Relaxed structures from a DFT study of interstitial N at the (011) twin boundary in MnP-type NiSi

They can include metastable forms and reference structures, such as a clean host or a free molecule. Learned potentials proposed many of the starting structures, and made any amorphous part.

A periodic cell (NNi80Si80), relaxed in r2SCAN with the first 24 atoms held:
161
Lattice="5.111 6.4961 0 -5.111 6.4961 0 0 0 28.746" pbc="T T T"
Ni 1.278 2.086 0
Ni -1.278 2.733 0
Ni -1.278 5.334 0
Ni 3.833 5.334 0
Ni -3.833 5.981 0
Ni 1.278 5.981 0
Ni 1.278 8.582 0
Ni -1.278 9.229 0
Si -0.401 0.762 0.951
Si 0.401 4.01 0.951
Si -0.401 7.258 0.951
Si 0.401 10.507 0.951
Si -2.846 5.54 1.96
Si 2.265 5.54 1.96
Si -2.265 8.788 1.96
Si 2.846 8.788 1.96
Si -0.291 2.292 26.787
Si 0.291 5.54 26.787
Si -0.291 8.788 26.787
Si 0.291 12.036 26.787
Si -2.956 4.011 27.796
Si 2.155 4.01 27.796
Si -2.155 7.258 27.796
Si 2.956 7.258 27.796
Ni -1.218 4.206 2.677
Ni -3.89 7.455 2.677
Ni 1.219 7.454 2.677
Ni -1.217 10.703 2.676
Ni 1.318 3.655 3.064
Ni -1.314 6.902 3.062
Ni 3.797 6.901 3.064
Ni 1.317 10.151 3.066
Si -0.342 2.333 3.823
Si 0.345 5.581 3.826
Si -0.344 8.829 3.826
Si 0.349 12.079 3.825
Si -2.181 3.95 4.777
Si 2.929 3.954 4.775
Si -2.914 7.202 4.775
Si 2.185 7.199 4.775
Ni 1.249 2.655 5.567
Ni -1.235 5.897 5.57
Ni 3.871 5.9 5.56
Ni 1.244 9.146 5.568
Ni -1.312 2.059 5.894
Ni -3.783 5.309 5.897
Ni 1.317 5.309 5.901
Ni -1.311 8.561 5.906
Si 0.373 0.759 6.652
Si -0.36 4.001 6.676
Si 0.358 7.253 6.681
Si -0.354 10.508 6.669
Si -2.172 5.604 7.648
Si 2.918 5.603 7.633
Si -2.908 8.853 7.644
Si 2.206 8.854 7.634
Ni 1.24 4.292 8.412
Ni -1.239 7.547 8.448
Ni 3.886 7.556 8.376
Ni 1.257 10.796 8.406
Ni -3.781 6.955 8.722
Ni 1.319 6.955 8.743
Ni -1.31 10.212 8.735
Ni -1.3 3.712 8.758
Si 0.374 2.39 9.546
Si 0.389 8.908 9.507
Si -0.34 12.164 9.483
Si -0.347 5.645 9.568
Si -2.903 3.999 10.504
Si 2.201 4.006 10.493
Si -2.246 7.204 10.509
Si 2.94 7.261 10.462
Ni -1.258 9.13 11.161
Ni -1.215 2.702 11.263
Ni -3.893 5.914 11.332
Ni 1.274 5.937 11.28
Ni 3.803 5.369 11.499
Ni 1.344 8.6 11.589
Ni 1.336 2.141 11.658
Ni -1.347 5.348 11.651
Si -0.334 0.802 12.383
Si 0.321 4.078 12.426
Si -0.291 7.262 12.353
Si 0.213 10.444 12.39
Si -2.101 8.885 13.33
Si -2.984 5.632 13.433
Si 2.344 5.592 13.382
Si 2.946 8.924 13.353
N -0.638 9.82 13.927
Ni 1.313 7.521 14.191
Ni -1.24 4.351 14.281
Ni -3.797 7.631 14.331
Ni 1.31 3.717 14.408
Ni -1.274 6.907 14.38
Ni 3.839 7.049 14.403
Ni 1.336 10.201 14.457
Ni -1.442 11.092 15.008
Si -0.405 2.474 15.326
Si 0.431 5.691 15.287
Si -0.294 8.753 15.355
Si 0.408 12.311 15.431
Si -2.306 7.491 16.297
Si 2.832 7.471 16.341
Si -2.828 4.26 16.367
Si 2.109 4.266 16.517
Ni 1.188 2.3 17.115
Ni -1.222 5.61 17.066
Ni 1.234 8.844 17.087
Ni 3.85 5.587 17.209
Ni -1.311 9.4 17.357
Ni -1.325 2.872 17.463
Ni -3.788 6.135 17.505
Ni 1.271 6.157 17.484
Si -0.378 7.492 18.238
Si 0.344 10.695 18.242
Si -0.377 0.941 18.266
Si 0.296 4.215 18.27
Si -2.171 5.808 19.186
Si 2.89 5.819 19.241
Si 2.181 9.046 19.193
Si -2.904 9.052 19.169
Ni -1.252 3.848 20
Ni -3.867 7.108 19.978
Ni 1.211 7.109 19.996
Ni -1.25 10.358 19.978
Ni 1.302 4.429 20.341
Ni -1.326 7.687 20.33
Ni 3.78 7.695 20.348
Ni 1.313 10.938 20.321
Si 0.361 2.481 21.103
Si -0.377 5.735 21.108
Si 0.351 8.996 21.096
Si -0.362 12.243 21.1
Si -2.199 4.088 22.073
Si 2.917 4.093 22.062
Si -2.923 7.335 22.062
Si 2.177 7.341 22.071
Ni -1.244 2.136 22.84
Ni -3.879 5.389 22.839
Ni 1.231 5.388 22.839
Ni -1.243 8.637 22.837
Ni 1.313 2.725 23.174
Ni -1.321 5.972 23.184
Ni 3.791 5.974 23.176
Ni 1.306 9.224 23.176
Si 0.369 0.773 23.969
Si -0.374 4.017 23.971
Si 0.365 7.27 23.974
Si -0.377 10.518 23.971
Si -2.905 5.602 24.918
Si 2.207 5.602 24.916
Si -2.211 8.85 24.915
Si 2.897 8.851 24.916
Ni 1.238 3.671 25.682
Ni -1.24 6.919 25.684
Ni 3.871 6.92 25.681
Ni 1.236 10.168 25.682
Ni -1.34 4.217 26.071
Ni -3.774 7.465 26.072
Ni 1.338 7.465 26.075
Ni -1.34 10.714 26.073

A periodic cell (NNi80Si80), relaxed in r2SCAN with the first 24 atoms held:
161
Lattice="5.111 6.4961 0 -5.111 6.4961 0 0 0 28.746" pbc="T T T"
Ni 1.278 2.086 0
Ni -1.278 2.733 0
Ni -1.278 5.334 0
Ni 3.833 5.334 0
Ni -3.833 5.981 0
Ni 1.278 5.981 0
Ni 1.278 8.582 0
Ni -1.278 9.229 0
Si -0.401 0.762 0.951
Si 0.401 4.01 0.951
Si -0.401 7.258 0.951
Si 0.401 10.507 0.951
Si -2.846 5.54 1.96
Si 2.265 5.54 1.96
Si -2.265 8.788 1.96
Si 2.846 8.788 1.96
Si -0.291 2.292 26.787
Si 0.291 5.54 26.787
Si -0.291 8.788 26.787
Si 0.291 12.036 26.787
Si -2.956 4.011 27.796
Si 2.155 4.01 27.796
Si -2.155 7.258 27.796
Si 2.956 7.258 27.796
Ni -1.219 4.209 2.68
Ni -3.894 7.457 2.677
Ni 1.217 7.457 2.679
Ni -1.219 10.706 2.679
Ni 1.314 3.659 3.066
Ni -1.318 6.908 3.067
Ni 3.794 6.908 3.066
Ni 1.314 10.155 3.065
Si -0.347 2.338 3.833
Si 0.342 5.588 3.832
Si -0.348 8.836 3.831
Si 0.343 12.084 3.831
Si -2.189 3.974 4.78
Si 2.92 3.976 4.779
Si -2.929 7.223 4.778
Si 2.181 7.222 4.779
Ni 1.238 2.675 5.575
Ni -1.247 5.923 5.577
Ni 3.864 5.923 5.572
Ni 1.235 9.173 5.572
Ni -1.323 2.085 5.909
Ni -3.799 5.334 5.909
Ni 1.31 5.333 5.913
Ni -1.324 8.585 5.908
Si 0.361 0.787 6.675
Si -0.367 4.03 6.682
Si 0.357 7.284 6.674
Si -0.369 10.53 6.678
Si 2.908 5.645 7.645
Si 2.18 8.896 7.648
Si -2.201 5.641 7.651
Si -2.926 8.897 7.654
Ni 1.232 4.345 8.44
Ni -1.246 7.587 8.413
Ni 3.863 7.593 8.404
Ni 1.229 10.839 8.424
Ni -1.324 3.753 8.749
Ni 1.301 7.007 8.746
Ni -3.804 7.008 8.753
Ni -1.321 10.247 8.754
Si 0.353 2.451 9.549
Si -0.379 12.201 9.531
Si -0.387 5.703 9.552
Si 0.341 8.948 9.566
Si 2.206 4.041 10.509
Si -2.906 4.105 10.495
Si -2.203 7.343 10.503
Si 2.886 7.341 10.474
Ni -3.889 6.028 11.245
Ni 1.245 5.989 11.226
Ni -1.253 2.784 11.258
Ni -1.25 9.246 11.373
Ni 1.32 2.185 11.633
Ni 3.753 5.445 11.607
Ni 1.339 8.726 11.636
Ni -1.331 5.472 11.666
Si -0.39 0.887 12.306
Si -0.239 7.372 12.341
Si 0.289 4.12 12.398
Si 0.296 10.65 12.363
Si -2.988 5.635 13.349
Si 2.132 5.684 13.359
Si 2.947 8.917 13.386
Si -2.21 8.934 13.503
Ni -4.02 7.597 14.014
Ni -1.163 6.625 14.16
Ni -1.246 10.97 14.214
Ni 3.79 6.995 14.341
Ni 1.306 7.569 14.316
Ni 1.295 10.228 14.323
Ni 1.252 3.714 14.389
Ni -1.279 4.268 14.369
N -1.527 8.209 15.018
Si 0.409 12.269 15.247
Si -0.373 2.392 15.323
Si 0.445 5.638 15.345
Si -0.298 9.335 15.542
Si -2.819 4.192 16.295
Si 2.831 7.429 16.303
Si 2.271 4.185 16.354
Si -2.213 7.522 16.481
Ni -1.211 5.54 17.046
Ni 3.912 5.527 17.063
Ni 1.245 8.774 17.126
Ni 1.207 2.299 17.154
Ni -1.317 2.819 17.438
Ni -3.784 6.095 17.359
Ni 1.33 6.075 17.45
Ni -1.295 9.402 17.616
Si -0.351 0.892 18.212
Si 0.325 4.17 18.243
Si -0.338 7.397 18.206
Si 0.403 10.702 18.271
Si -2.189 5.756 19.157
Si 2.943 5.76 19.174
Si 2.212 9.028 19.203
Si -2.937 9.052 19.241
Ni -1.232 3.828 19.994
Ni -3.861 7.07 19.953
Ni 1.251 7.07 19.959
Ni -1.223 10.333 20.025
Ni 1.314 4.428 20.327
Ni -1.309 7.662 20.284
Ni 3.807 7.651 20.309
Ni 1.34 10.908 20.346
Si 0.363 2.464 21.097
Si -0.367 5.726 21.092
Si 0.378 8.949 21.091
Si -0.349 12.212 21.103
Si -2.91 7.316 22.04
Si 2.199 7.315 22.048
Si -2.181 4.073 22.074
Si 2.918 4.082 22.074
Ni -1.233 2.119 22.835
Ni -3.866 5.374 22.838
Ni 1.237 5.376 22.833
Ni -1.235 8.621 22.82
Ni 1.318 2.704 23.171
Ni -1.313 5.961 23.172
Ni 3.801 5.963 23.18
Ni 1.32 9.2 23.171
Si 0.377 0.757 23.969
Si -0.365 4.007 23.968
Si 0.37 7.256 23.964
Si -0.363 10.502 23.964
Si -2.898 5.598 24.916
Si 2.209 5.599 24.913
Si -2.205 8.843 24.907
Si 2.904 8.844 24.913
Ni 1.242 3.666 25.681
Ni -1.236 6.916 25.681
Ni 3.874 6.915 25.682
Ni 1.241 10.163 25.681
Ni -1.337 4.213 26.07
Ni -3.77 7.464 26.071
Ni 1.338 7.463 26.068
Ni -1.336 10.71 26.064

A periodic cell (NNi80Si80), relaxed in r2SCAN with the first 24 atoms held:
161
Lattice="5.111 6.4961 0 -5.111 6.4961 0 0 0 28.746" pbc="T T T"
Ni 1.278 2.086 0
Ni -1.278 2.733 0
Ni -1.278 5.334 0
Ni 3.833 5.334 0
Ni -3.833 5.981 0
Ni 1.278 5.981 0
Ni 1.278 8.582 0
Ni -1.278 9.229 0
Si -0.401 0.762 0.951
Si 0.401 4.01 0.951
Si -0.401 7.258 0.951
Si 0.401 10.507 0.951
Si -2.846 5.54 1.96
Si 2.265 5.54 1.96
Si -2.265 8.788 1.96
Si 2.846 8.788 1.96
Si -0.291 2.292 26.787
Si 0.291 5.54 26.787
Si -0.291 8.788 26.787
Si 0.291 12.036 26.787
Si -2.956 4.011 27.796
Si 2.155 4.01 27.796
Si -2.155 7.258 27.796
Si 2.956 7.258 27.796
Ni -1.216 4.213 2.674
Ni -3.892 7.461 2.673
Ni 1.219 7.461 2.673
Ni -1.216 10.709 2.674
Ni 1.319 3.665 3.065
Ni -1.315 6.912 3.063
Ni 3.797 6.912 3.062
Ni 1.319 10.161 3.063
Si -0.344 2.345 3.827
Si 0.348 5.595 3.825
Si -0.341 8.841 3.825
Si 0.349 12.09 3.827
Si -2.181 3.993 4.773
Si 2.934 3.99 4.775
Si -2.923 7.24 4.773
Si 2.192 7.239 4.772
Ni 1.246 2.693 5.567
Ni -1.237 5.943 5.565
Ni 3.879 5.941 5.566
Ni 1.248 9.191 5.565
Ni -1.313 2.108 5.904
Ni -3.788 5.355 5.904
Ni 1.325 5.352 5.896
Ni -1.308 8.6 5.899
Si 0.37 0.807 6.675
Si -0.361 4.057 6.669
Si 0.378 7.303 6.666
Si -0.35 10.546 6.678
Si -2.191 5.687 7.64
Si 2.932 5.677 7.635
Si -2.906 8.926 7.635
Si 2.197 8.938 7.644
Ni 1.25 4.38 8.387
Ni -1.221 7.636 8.393
Ni 3.878 7.626 8.403
Ni 1.247 10.88 8.433
Ni -1.309 3.8 8.747
Ni 1.335 7.049 8.74
Ni -3.792 7.043 8.753
Ni -1.296 10.288 8.751
Si 0.369 2.498 9.517
Si -0.346 5.754 9.508
Si 0.389 8.984 9.569
Si -0.372 12.242 9.555
Si -2.884 4.127 10.509
Si 2.234 4.147 10.459
Si -2.175 7.375 10.473
Si 2.919 7.4 10.491
Ni -3.86 6.053 11.246
Ni -1.222 2.814 11.268
Ni 1.254 6.106 11.25
Ni -1.227 9.321 11.254
Ni 1.355 2.221 11.579
Ni -1.303 5.513 11.589
Ni 3.763 5.511 11.66
Ni 1.364 8.784 11.693
Si 0.394 4.196 12.199
Si -0.287 0.909 12.369
Si -0.295 7.454 12.381
Si 0.265 10.679 12.424
Si -2.91 5.696 13.316
Si 2.095 5.709 13.404
Si -2.193 9.001 13.357
Si 3.083 8.968 13.424
Ni -3.835 7.566 14.211
Ni 1.142 3.782 14.278
Ni -1.314 7.122 14.337
N -0.729 3.18 14.398
Ni 3.843 6.849 14.354
Ni 1.336 7.687 14.356
Ni 1.296 10.241 14.359
Ni -1.32 10.855 14.37
Ni -1.486 4.789 14.765
Si -0.414 8.982 15.315
Si 0.424 12.15 15.313
Si 0.393 5.849 15.385
Si -0.282 2.043 15.589
Si 2.192 4.115 16.3
Si -2.26 7.38 16.344
Si 2.776 7.357 16.306
Si -2.894 4.157 16.446
Ni 3.848 5.458 17.053
Ni 1.198 8.723 17.084
Ni 1.239 2.196 17.205
Ni -1.23 5.473 17.196
Ni -1.34 9.283 17.449
Ni -1.332 2.735 17.546
Ni -3.814 6.03 17.477
Ni 1.296 6.022 17.487
Si 0.305 10.602 18.244
Si -0.379 0.799 18.272
Si 0.342 4.085 18.273
Si -0.37 7.358 18.258
Si -2.202 5.72 19.234
Si 2.903 5.698 19.182
Si 2.155 8.959 19.203
Si -2.913 8.97 19.252
Ni -1.261 3.765 20.01
Ni -3.884 7.013 20.003
Ni 1.228 7.009 19.999
Ni -1.242 10.267 20.009
Ni 3.775 7.6 20.326
Ni 1.297 10.846 20.329
Ni 1.312 4.359 20.354
Ni -1.324 7.604 20.353
Si 0.346 2.409 21.107
Si -0.373 5.652 21.114
Si 0.358 8.9 21.111
Si -0.378 12.157 21.104
Si -2.207 4.041 22.076
Si 2.914 4.039 22.083
Si -2.929 7.289 22.079
Si 2.184 7.282 22.071
Ni -1.25 2.092 22.842
Ni -3.884 5.342 22.844
Ni -1.243 8.586 22.849
Ni 1.232 5.338 22.851
Ni 1.305 2.68 23.182
Ni -1.323 5.928 23.185
Ni 3.791 5.93 23.181
Ni 1.308 9.174 23.182
Si 0.362 0.734 23.974
Si -0.378 3.978 23.973
Si 0.365 7.224 23.974
Si -0.375 10.475 23.974
Si -2.906 5.59 24.921
Si 2.208 5.589 24.922
Si -2.213 8.837 24.922
Si 2.898 8.837 24.921
Ni 1.236 3.661 25.682
Ni -1.243 6.908 25.685
Ni 3.87 6.909 25.685
Ni 1.237 10.157 25.684
Ni -1.339 4.21 26.074
Ni -3.775 7.458 26.073
Ni 1.336 7.459 26.071
Ni -1.339 10.707 26.073

A periodic cell (NNi80Si80), relaxed in r2SCAN with the first 24 atoms held:
161
Lattice="5.111 6.4961 0 -5.111 6.4961 0 0 0 28.746" pbc="T T T"
Ni 1.278 2.086 0
Ni -1.278 2.733 0
Ni -1.278 5.334 0
Ni 3.833 5.334 0
Ni -3.833 5.981 0
Ni 1.278 5.981 0
Ni 1.278 8.582 0
Ni -1.278 9.229 0
Si -0.401 0.762 0.951
Si 0.401 4.01 0.951
Si -0.401 7.258 0.951
Si 0.401 10.507 0.951
Si -2.846 5.54 1.96
Si 2.265 5.54 1.96
Si -2.265 8.788 1.96
Si 2.846 8.788 1.96
Si -0.291 2.292 26.787
Si 0.291 5.54 26.787
Si -0.291 8.788 26.787
Si 0.291 12.036 26.787
Si -2.956 4.011 27.796
Si 2.155 4.01 27.796
Si -2.155 7.258 27.796
Si 2.956 7.258 27.796
Ni -1.217 4.213 2.673
Ni -3.893 7.46 2.678
Ni 1.214 7.458 2.668
Ni -1.222 10.71 2.682
Ni 1.315 3.666 3.066
Ni -1.322 6.912 3.065
Ni 3.795 6.912 3.065
Ni 1.313 10.159 3.056
Si -0.343 2.346 3.825
Si 0.334 5.594 3.836
Si -0.354 8.842 3.825
Si 0.35 12.086 3.828
Si -2.186 3.988 4.771
Si 2.913 3.989 4.782
Si -2.935 7.236 4.781
Si 2.181 7.232 4.769
Ni 1.232 9.194 5.54
Ni 1.233 2.688 5.588
Ni -1.263 5.933 5.59
Ni 3.872 5.935 5.554
Ni -1.317 2.101 5.884
Ni -3.794 5.347 5.918
Ni 1.301 5.348 5.909
Ni -1.341 8.602 5.907
Si 0.341 7.314 6.63
Si 0.369 0.797 6.686
Si -0.382 4.044 6.696
Si -0.352 10.539 6.671
Si 2.915 5.662 7.613
Si 2.173 8.951 7.612
Si -2.22 5.662 7.685
Si -2.938 8.892 7.675
Ni 3.862 7.639 8.342
Ni 1.241 4.36 8.422
Ni -1.249 7.594 8.429
Ni 1.219 10.853 8.486
Ni 1.272 7.045 8.661
Ni -1.299 10.239 8.721
Ni -1.326 3.771 8.781
Ni -3.844 7.028 8.818
Si 0.358 2.491 9.583
Si -0.345 5.714 9.576
Si 0.345 8.954 9.594
Si -0.456 12.225 9.584
Si 2.764 7.604 10.33
Si 2.346 4.262 10.466
Si -2.194 7.363 10.535
Si -2.879 4.115 10.554
N 3.182 5.91 10.672
Ni -1.192 2.786 11.345
Ni -3.866 6.036 11.313
Ni -1.232 9.301 11.325
Ni 1.19 6.12 11.4
Ni 1.388 2.348 11.674
Ni -1.352 5.492 11.691
Ni 1.366 8.716 11.718
Ni 3.94 5.551 12.332
Si 0.328 4.22 12.432
Si -0.332 7.437 12.43
Si 0.399 10.611 12.431
Si -0.108 0.999 12.569
Si -2.934 5.726 13.458
Si 2.975 8.933 13.456
Si -2.12 8.995 13.466
Si 2.112 5.695 13.593
Ni 1.279 3.717 14.431
Ni -1.256 4.378 14.401
Ni -1.259 7.006 14.409
Ni 3.857 6.98 14.438
Ni 1.321 10.223 14.428
Ni -3.788 7.643 14.493
Ni 1.293 7.638 14.455
Ni -1.27 10.871 14.545
Si -0.398 2.455 15.377
Si 0.375 5.709 15.398
Si -0.375 8.948 15.388
Si 0.441 12.188 15.378
Si -2.817 4.157 16.387
Si 2.28 4.168 16.387
Si -2.219 7.416 16.398
Si 2.861 7.411 16.386
Ni 1.24 2.245 17.096
Ni -1.206 5.484 17.141
Ni 3.914 5.494 17.105
Ni 1.236 8.739 17.116
Ni -1.301 2.789 17.498
Ni -3.769 6.047 17.49
Ni 1.326 6.039 17.499
Ni -1.296 9.291 17.507
Si -0.324 0.864 18.255
Si 0.365 4.104 18.26
Si -0.331 7.361 18.269
Si 0.369 10.614 18.258
Si -2.177 5.724 19.222
Si 2.939 5.72 19.201
Si -2.913 8.967 19.204
Si 2.197 8.972 19.211
Ni -1.229 3.771 20.003
Ni -3.86 7.022 20.004
Ni 1.256 7.021 20.002
Ni -1.229 10.269 20.001
Ni 1.329 4.361 20.334
Ni -1.307 7.613 20.341
Ni 3.806 7.61 20.33
Ni 1.327 10.858 20.34
Si 0.375 2.414 21.105
Si -0.351 5.663 21.107
Si 0.375 8.91 21.108
Si -0.357 12.157 21.104
Si -2.185 4.044 22.075
Si 2.928 4.042 22.073
Si -2.91 7.291 22.077
Si 2.202 7.291 22.075
Ni -1.23 2.097 22.84
Ni -3.866 5.344 22.842
Ni 1.247 5.343 22.844
Ni -1.23 8.591 22.844
Ni 1.321 2.684 23.18
Ni -1.307 5.93 23.181
Ni 3.803 5.931 23.178
Ni 1.321 9.18 23.181
Si 0.374 0.735 23.972
Si -0.364 3.982 23.973
Si 0.375 7.23 23.972
Si -0.364 10.479 23.972
Si -2.899 5.59 24.92
Si 2.214 5.59 24.92
Si -2.206 8.838 24.919
Si 2.906 8.838 24.919
Ni 1.242 3.662 25.684
Ni -1.237 6.91 25.683
Ni 3.874 6.91 25.684
Ni 1.242 10.157 25.684
Ni -1.336 4.211 26.071
Ni -3.772 7.459 26.071
Ni 1.34 7.459 26.072
Ni -1.336 10.707 26.071

A periodic cell (NNi80Si80), relaxed in r2SCAN with the first 24 atoms held:
161
Lattice="5.111 6.4961 0 -5.111 6.4961 0 0 0 28.746" pbc="T T T"
Ni 1.278 2.086 0
Ni -1.278 2.733 0
Ni -1.278 5.334 0
Ni 3.833 5.334 0
Ni -3.833 5.981 0
Ni 1.278 5.981 0
Ni 1.278 8.582 0
Ni -1.278 9.229 0
Si -0.401 0.762 0.951
Si 0.401 4.01 0.951
Si -0.401 7.258 0.951
Si 0.401 10.507 0.951
Si -2.846 5.54 1.96
Si 2.265 5.54 1.96
Si -2.265 8.788 1.96
Si 2.846 8.788 1.96
Si -0.291 2.292 26.787
Si 0.291 5.54 26.787
Si -0.291 8.788 26.787
Si 0.291 12.036 26.787
Si -2.956 4.011 27.796
Si 2.155 4.01 27.796
Si -2.155 7.258 27.796
Si 2.956 7.258 27.796
Ni -1.22 4.211 2.679
Ni -3.897 7.461 2.677
Ni 1.215 7.46 2.682
Ni -1.221 10.709 2.679
Ni 1.312 3.664 3.068
Ni -1.322 6.912 3.067
Ni 3.79 6.912 3.067
Ni 1.312 10.16 3.067
Si -0.351 2.343 3.836
Si 0.338 5.593 3.834
Si -0.355 8.842 3.832
Si 0.339 12.09 3.831
Si -2.193 3.989 4.779
Si 2.914 3.994 4.782
Si -2.936 7.239 4.779
Si 2.176 7.236 4.783
Ni 1.231 2.693 5.58
Ni -1.256 5.941 5.576
Ni 3.86 5.941 5.579
Ni 1.226 9.189 5.568
Ni -1.329 2.104 5.913
Ni -3.807 5.351 5.905
Ni 1.301 5.352 5.916
Ni -1.334 8.605 5.91
Si 0.36 0.806 6.686
Si -0.381 4.054 6.689
Si 0.341 7.304 6.677
Si -0.379 10.548 6.688
Si 2.899 5.675 7.65
Si 2.169 8.928 7.644
Si -2.216 5.689 7.652
Si -2.93 8.942 7.66
Ni 1.216 4.387 8.433
Ni -1.26 7.632 8.439
Ni 3.853 7.62 8.4
Ni 1.216 10.879 8.413
Ni 1.281 7.04 8.745
Ni -1.352 3.797 8.757
Ni -3.812 7.053 8.779
Ni -1.329 10.295 8.782
Si 0.325 2.499 9.543
Si -0.406 5.738 9.56
Si 0.35 9 9.561
Si -0.353 12.241 9.563
Si 2.171 4.066 10.508
Si -2.949 4.2 10.51
Si -2.223 7.372 10.527
Si 2.839 7.385 10.451
Ni 1.22 6.021 11.233
Ni -1.3 2.85 11.25
Ni -3.885 6.109 11.406
Ni -1.265 9.259 11.357
Ni 1.284 2.236 11.629
Ni 3.728 5.441 11.594
Ni 1.326 8.789 11.621
Ni -1.341 5.534 11.684
Si -0.531 0.941 12.206
Si 0.258 4.154 12.408
Si -0.203 7.415 12.397
Si 0.267 10.673 12.414
Si 2.143 5.653 13.354
Si -2.253 8.964 13.444
Si 2.94 9.008 13.415
Si -2.844 5.76 13.48
Ni -4.265 7.549 13.887
Ni 3.721 6.975 14.318
Ni 1.22 3.742 14.376
Ni -0.866 6.814 14.41
Ni 1.377 7.606 14.373
Ni 1.31 10.338 14.368
Ni -1.294 10.798 14.403
Ni -1.27 4.34 14.471
N -2.544 7.547 14.518
Si -0.224 8.963 15.341
Si 0.292 12.243 15.31
Si -0.381 2.392 15.357
Si 0.559 5.612 15.45
Si -2.278 7.449 16.303
Si 2.854 7.381 16.343
Si 2.272 4.094 16.366
Si -2.837 4.174 16.356
Ni -1.194 5.528 17.034
Ni 3.898 5.453 17.11
Ni 1.268 8.73 17.144
Ni 1.22 2.24 17.217
Ni -3.783 6.07 17.381
Ni -1.272 9.261 17.412
Ni -1.307 2.786 17.456
Ni 1.366 6.023 17.531
Si -0.354 0.845 18.224
Si -0.315 7.352 18.239
Si 0.383 10.624 18.227
Si 0.338 4.117 18.261
Si -2.178 5.725 19.146
Si 2.959 5.726 19.218
Si -2.886 9.001 19.227
Si 2.215 8.984 19.211
Ni -1.229 3.789 19.996
Ni -3.847 7.039 19.952
Ni 1.264 7.032 19.995
Ni -1.202 10.28 19.992
Ni 1.332 4.389 20.335
Ni -1.295 7.616 20.311
Ni 3.815 7.615 20.325
Ni 1.34 10.867 20.325
Si 0.379 2.429 21.092
Si -0.358 5.677 21.093
Si 0.384 8.916 21.098
Si -0.328 12.177 21.099
Si -2.908 7.294 22.043
Si -2.181 4.048 22.07
Si 2.934 4.053 22.064
Si 2.21 7.297 22.07
Ni -1.223 2.1 22.838
Ni -3.86 5.349 22.841
Ni 1.25 5.352 22.831
Ni -1.229 8.597 22.833
Ni 1.326 2.685 23.169
Ni -1.308 5.939 23.168
Ni 3.813 5.936 23.173
Ni 1.325 9.183 23.177
Si 0.383 0.739 23.967
Si -0.358 3.989 23.964
Si 0.377 7.234 23.965
Si -0.361 10.481 23.969
Si -2.895 5.592 24.918
Si 2.215 5.591 24.911
Si -2.205 8.839 24.912
Si 2.909 8.839 24.915
Ni 1.244 3.662 25.68
Ni -1.235 6.912 25.68
Ni 3.876 6.911 25.681
Ni 1.245 10.158 25.682
Ni -1.334 4.211 26.067
Ni -3.77 7.461 26.07
Ni 1.34 7.459 26.067
Ni -1.336 10.708 26.067
